Simulation summary

| Compound | Symmetry | System | Method | Remark | Energy of substitution [eV] |
|---|---|---|---|---|---|
| cubic Al2 C1 Ta3 | P4₁32, #213 | point defect Ni_{Al}, 1 in 16 | r²SCAN | doubtful | -0.49 |
| monoclinic Al1 B5 N6 | C2, #5 | point defect Ge_{B} (site 2 of 3), 1 in 20 | r²SCAN | - | 6.27 |
| cubic Pd1 Ti3 | Pm3̄n, #223 | point defect Pt_{Pd}, 1 in 8 | PBEsol | - | -1.20 |
| tetragonal Au1 In1 Pd2 | P4/mmm, #123 | point defect Ni_{Au}, 1 in 8 | HSE06 | - | 0.75 |
| trigonal As2 Ba1 La1 Ni2 | P3̄m1, #164 | point defect Sb_{As}, 1 in 8 | PBEsol | - | 0.61 |
| monoclinic Al6 Pt1 Rh5 | C2/m, #12 | point defect Ge_{Al} (next to 6 Al, 2 Pt and 6 Rh), 1 in 18 | r2SCAN+SOC | - | 1.99 |
| orthorhombic Al3 Pt4 Si1 Sr2 | C222, #21 | point defect Pb_{Al} (4-fold site), 1 in 9 | r²SCAN | - | 1.62 |
| cubic Cu3 O1 Ti3 | Fd3̄m, #227 | point defect Cd_{Ti}, 1 in 12 | HSE06 | - | 1.24 |
| Ga2B2P3Sb | P1 | Si substituting for P (site 2 of 6), 1 in 12 | PBEsol | doubtful | 0.90 |
| orthorhombic Ag2 Bi1 In1 S4 | Pmn2₁, #31 | point defect Hg_{In}, 1 in 4 | PBEsol | - | 1.61 |
| Zn4S3Te | Amm2 | Bi substituting for Te, 1 in 4 | vdW-DF2 | doubtful: it includes the strain energy of another functional's geometry | 1.93 |
| orthorhombic Ga3 Mg3 Zr2 | Pmmm, #47 | point defect Li_{Mg} (site 1 of 3), 1 in 12 | r2SCAN-L | doubtful: it includes the strain energy of another functional's geometry | -0.06 |